DFT results

Formula, Symmetry, Theory, R(450 nm) [%], R(550 nm) [%], R(633 nm) [%], R(650 nm) [%]
Cu3Au4, "C2/m, no. 12", DFT (r2SCAN), 53, 64, 72, 73
PrNiSb2, P4/nmm, DFT (r2SCAN), 50, 43, 47, 49
MoPt3, "Pmmn, no. 59", DFT (r2SCAN), 65, 66, 65, 65
TaNi2Cu, I4/mmm, DFT (r2SCAN), 50, 55, 57, 55
CoIr2, "P-3m1, no. 164", DFT (r2SCAN), 69, 72, 78, 79
PdIn6Ge2, "P-62m, no. 189", DFT (r2SCAN), 78, 78, 77, 77
Ba2ZnIn3Al4, P-4m2, DFT (r2SCAN), 63, 60, 59, 59
Sc2Ir5ZnSi2, "P4/mbm, no. 127", DFT (r2SCAN), 46, 55, 58, 58
Cu4SiP10, "R3m, no. 160", DFT (r2SCAN), 40, 43, 41, 40
Cu6FeO8, "Fm-3m, no. 225", r2SCAN+U, 23, 26, 22, 22
Sr2Pt2Cd, "Immm, no. 71", DFT (r2SCAN), 41, 43, 42, 43
Pd8Al2Se, "P4/mmm, no. 123", DFT (r2SCAN), 60, 64, 66, 67